Simulation summary

TiAsPS6 (R3) by r²SCAN+D3(BJ) -> hole mass (harmonic mean over directions) 1.308 m_e, highest zone-centre vibration of the computed cell 559.9 cm⁻¹, energy of mixing from TiP2S6 and TiAs2S6 in the R3 structure 4.351 meV/atom
Ba2MgS3 (Immm) by SOGGA11 (remark: doubtful) -> hole mass (harmonic mean over directions) 0.704 m_e
Ag3InAl2Se6 (I-4) by GGA-PBEsol -> hole mass (harmonic mean over directions) 0.250 m_e
ordered Ga0.2Al0.8P (I-4) by TM -> hole mass (harmonic mean over directions) 0.346 m_e
TlPbGaF6 (P3) by TASK -> hole mass (harmonic mean over directions) 1.808 m_e
Mg3CoMn6O16 (P3m1) by HSE (remark: not the ground state; doubtful) -> hole mass (harmonic mean over directions) 4.395 m_e
BaGa2Se2Te2 (Cccm) by GGA-PBEsol (remark: doubtful: two programs disagree under PBEsol) -> hole mass (harmonic mean over directions) 0.566 m_e
MgCd2Zn3Te6 (P3m1) by LDA -> hole mass (harmonic mean over directions) 0.244 m_e